First-principles data

single F-for-O substitution in an amorphous InGaZnO4 model obtained by cooling at 3 K ps⁻¹, charge -1, as a fluoride ion, with two electrons trapped near it, with F bonded to Ga at 1.96 Å, Ga at 2.26 Å, Ga at 2.28 Å by DFT (r2SCAN) (remark: a learned potential made the glass; in a larger cell the conduction band may take its electrons) -> highest harmonic wavenumber of the defect with the host atoms frozen 366 cm⁻¹, Bader charge of that F -0.81 e